With ωB97M-V//ωB97X-D3(BJ), we obtain for gaseous HfBr (name: hafnium monobromide) a hafnium 5d content of the orbital containing the added electron in the relaxed negative ion of 87 %, a fraction of the relaxed anion's excess-electron orbital outside the occupied free-atom shells of 10 % and a r_rms of the extra electron's orbital in the relaxed anion of 1.7 angstrom.

Calculations on gaseous HfCl2Br (name: bromodichlorohafnium) with ωB97M-V//ωB97X-D3(BJ) yield a hafnium 5d content of the orbital containing the added electron in the relaxed negative ion of 53 %, a hafnium 6s content of the orbital containing the added electron in the relaxed negative ion of 40 %, a fraction of the relaxed anion's excess-electron orbital outside the occupied free-atom shells of 6 % and a r_rms of the extra electron's orbital in the relaxed anion of 2.0 angstrom.

With ωB97M-V//ωB97X-D3(BJ), we obtain for gaseous Hf(NMe2)2 (name: bis(dimethylamido)hafnium) (remark: more diffuse functions might bind the anion more; the ion is at best metastable) a hafnium 5d content of the orbital containing the added electron in the relaxed negative ion of 93 %, a fraction of the relaxed anion's excess-electron orbital outside the occupied free-atom shells of 6 % and a r_rms of the extra electron's orbital in the relaxed anion of 1.8 angstrom.

Calculations on gaseous Hf(NCO)4 (name: tetrakis(isocyanato)hafnium) with ωB97M-V//ωB97X-D3(BJ) yield a hafnium 5d content of the orbital containing the added electron in the relaxed negative ion of 62 %, a hafnium 6s content of the orbital containing the added electron in the relaxed negative ion of 22 %, a carbon 2p content of the orbital containing the added electron in the relaxed negative ion of 5 %, a fraction of the relaxed anion's excess-electron orbital outside the occupied free-atom shells of 6 % and a r_rms of the extra electron's orbital in the relaxed anion of 1.9 angstrom.

Calculations on gaseous Hf(SH)2 (name: bis(sulfanyl)hafnium) with ωB97M-V//ωB97X-D3(BJ) yield a hafnium 5d content of the orbital containing the added electron in the relaxed negative ion of 91 %, a fraction of the relaxed anion's excess-electron orbital outside the occupied free-atom shells of 5 % and a r_rms of the extra electron's orbital in the relaxed anion of 1.6 angstrom.

With ωB97M-V//ωB97X-D3(BJ), we obtain for gaseous Hf(O)H2 (name: dihydridooxohafnium) a hafnium 5d content of the orbital containing the added electron in the relaxed negative ion of 36 %, a hafnium 6s content of the orbital containing the added electron in the relaxed negative ion of 30 %, a hydrogen 1s content of the orbital containing the added electron in the relaxed negative ion of 6 %, a fraction of the relaxed anion's excess-electron orbital outside the occupied free-atom shells of 26 % and a r_rms of the extra electron's orbital in the relaxed anion of 2.0 angstrom.

Calculations on gaseous HfClBr2 (name: dibromochlorohafnium) with ωB97M-V//ωB97X-D3(BJ) yield a hafnium 5d content of the orbital containing the added electron in the relaxed negative ion of 54 %, a hafnium 6s content of the orbital containing the added electron in the relaxed negative ion of 39 %, a fraction of the relaxed anion's excess-electron orbital outside the occupied free-atom shells of 6 % and a r_rms of the extra electron's orbital in the relaxed anion of 2.0 angstrom.

Calculations on gaseous HfCl3 (name: hafnium trichloride) with ωB97M-V//ωB97X-D3(BJ) yield a hafnium 5d content of the orbital containing the added electron in the relaxed negative ion of 52 %, a hafnium 6s content of the orbital containing the added electron in the relaxed negative ion of 42 %, a fraction of the relaxed anion's excess-electron orbital outside the occupied free-atom shells of 6 % and a r_rms of the extra electron's orbital in the relaxed anion of 2.0 angstrom.

Calculations on gaseous HfOBr2 (name: dibromooxohafnium) with ωB97M-V//ωB97X-D3(BJ) yield a hafnium 5d content of the orbital containing the added electron in the relaxed negative ion of 51 %, a hafnium 6s content of the orbital containing the added electron in the relaxed negative ion of 39 %, a fraction of the relaxed anion's excess-electron orbital outside the occupied free-atom shells of 7 % and a r_rms of the extra electron's orbital in the relaxed anion of 1.8 angstrom.

With ωB97M-V//ωB97X-D3(BJ), we obtain for gaseous HfCl3(StBu) (name: (tert-butanethiolato)trichlorohafnium) a hafnium 5d content of the orbital containing the added electron in the relaxed negative ion of 66 %, a chlorine 3p content of the orbital containing the added electron in the relaxed negative ion of 9 %, a hafnium 6s content of the orbital containing the added electron in the relaxed negative ion of 7 %, a fraction of the relaxed anion's excess-electron orbital outside the occupied free-atom shells of 12 % and a r_rms of the extra electron's orbital in the relaxed anion of 1.8 angstrom.

With ωB97M-V//ωB97X-D3(BJ), we obtain for gaseous Hf(MeCp)Me(OMe) (name: methoxo(methyl)(methylcyclopentadienyl)hafnium) (remark: more diffuse functions might bind the anion more) a hafnium 5d content of the orbital containing the added electron in the relaxed negative ion of 54 %, a hafnium 6s content of the orbital containing the added electron in the relaxed negative ion of 25 %, a carbon 2p content of the orbital containing the added electron in the relaxed negative ion of 12 %, a fraction of the relaxed anion's excess-electron orbital outside the occupied free-atom shells of 7 % and a r_rms of the extra electron's orbital in the relaxed anion of 2.4 angstrom.

With ωB97M-V//ωB97X-D3(BJ), we obtain for gaseous HfCp(NH2)3 (name: triamido(cyclopentadienyl)hafnium) (remark: the ion is at best metastable) a hafnium 5d content of the orbital containing the added electron in the relaxed negative ion of 52 %, a hafnium 6s content of the orbital containing the added electron in the relaxed negative ion of 23 %, a nitrogen 2p content of the orbital containing the added electron in the relaxed negative ion of 8 %, a carbon 2p content of the orbital containing the added electron in the relaxed negative ion of 6 %, a fraction of the relaxed anion's excess-electron orbital outside the occupied free-atom shells of 10 % and a r_rms of the extra electron's orbital in the relaxed anion of 2.3 angstrom.

Calculations on gaseous HfCp(OH) (name: (cyclopentadienyl)(hydroxo)hafnium) with ωB97M-V//ωB97X-D3(BJ) yield a hafnium 5d content of the orbital containing the added electron in the relaxed negative ion of 76 %, a carbon 2p content of the orbital containing the added electron in the relaxed negative ion of 13 %, a hafnium 6s content of the orbital containing the added electron in the relaxed negative ion of 7 %, a fraction of the relaxed anion's excess-electron orbital outside the occupied free-atom shells of 4 % and a r_rms of the extra electron's orbital in the relaxed anion of 1.9 angstrom.

With ωB97M-V//ωB97X-D3(BJ), we obtain for gaseous HfPh(OMe)3 (name: trimethoxo(phenyl)hafnium) (remark: the ion is at best metastable) a hafnium 5d content of the orbital containing the added electron in the relaxed negative ion of 44 %, a hafnium 6s content of the orbital containing the added electron in the relaxed negative ion of 28 %, a carbon 2p content of the orbital containing the added electron in the relaxed negative ion of 6 %, a fraction of the relaxed anion's excess-electron orbital outside the occupied free-atom shells of 16 % and a r_rms of the extra electron's orbital in the relaxed anion of 2.4 angstrom.

With ωB97M-V//ωB97X-D3(BJ), we obtain for gaseous HfMeCl (name: chloro(methyl)hafnium) a hafnium 5d content of the orbital containing the added electron in the relaxed negative ion of 90 %, a fraction of the relaxed anion's excess-electron orbital outside the occupied free-atom shells of 6 % and a r_rms of the extra electron's orbital in the relaxed anion of 1.6 angstrom.

With ωB97M-V//ωB97X-D3(BJ), we obtain for gaseous HfCp2(OMe) (name: bis(cyclopentadienyl)(methoxo)hafnium) (remark: more diffuse functions might bind the anion more; the ion is at best metastable) a hafnium 5d content of the orbital containing the added electron in the relaxed negative ion of 58 %, a carbon 2p content of the orbital containing the added electron in the relaxed negative ion of 22 %, a hafnium 6s content of the orbital containing the added electron in the relaxed negative ion of 14 %, a fraction of the relaxed anion's excess-electron orbital outside the occupied free-atom shells of 4 % and a r_rms of the extra electron's orbital in the relaxed anion of 2.2 angstrom.

Calculations on gaseous HfEt (name: ethylhafnium) with ωB97M-V//ωB97X-D3(BJ) (remark: more diffuse functions might bind the anion more; the ion is at best metastable) yield a hafnium 5d content of the orbital containing the added electron in the relaxed negative ion of 92 %, a fraction of the relaxed anion's excess-electron orbital outside the occupied free-atom shells of 7 % and a r_rms of the extra electron's orbital in the relaxed anion of 1.7 angstrom.

With ωB97M-V//ωB97X-D3(BJ), we obtain for gaseous HfCl4(thf) (name: tetrachloro(tetrahydrofuran)hafnium) a hafnium 5d content of the orbital containing the added electron in the relaxed negative ion of 64 %, a hafnium 6s content of the orbital containing the added electron in the relaxed negative ion of 11 %, a chlorine 3p content of the orbital containing the added electron in the relaxed negative ion of 11 %, a fraction of the relaxed anion's excess-electron orbital outside the occupied free-atom shells of 12 % and a r_rms of the extra electron's orbital in the relaxed anion of 1.8 angstrom.

Calculations on gaseous Hf(MeCp)Me (name: methyl(methylcyclopentadienyl)hafnium) with ωB97M-V//ωB97X-D3(BJ) yield a hafnium 5d content of the orbital containing the added electron in the relaxed negative ion of 76 %, a carbon 2p content of the orbital containing the added electron in the relaxed negative ion of 13 %, a hafnium 6s content of the orbital containing the added electron in the relaxed negative ion of 7 % and a r_rms of the extra electron's orbital in the relaxed anion of 1.9 angstrom.

Calculations on gaseous HfCl2(OH) (name: dichloro(hydroxo)hafnium) with ωB97M-V//ωB97X-D3(BJ) yield a hafnium 5d content of the orbital containing the added electron in the relaxed negative ion of 46 %, a hafnium 6s content of the orbital containing the added electron in the relaxed negative ion of 45 %, a fraction of the relaxed anion's excess-electron orbital outside the occupied free-atom shells of 6 % and a r_rms of the extra electron's orbital in the relaxed anion of 2.1 angstrom.

With ωB97M-V//ωB97X-D3(BJ), we obtain for gaseous HfH2 (name: hafnium dihydride) a hafnium 5d content of the orbital containing the added electron in the relaxed negative ion of 90 %, a hafnium 6s content of the orbital containing the added electron in the relaxed negative ion of 5 %, a fraction of the relaxed anion's excess-electron orbital outside the occupied free-atom shells of 5 % and a r_rms of the extra electron's orbital in the relaxed anion of 1.6 angstrom.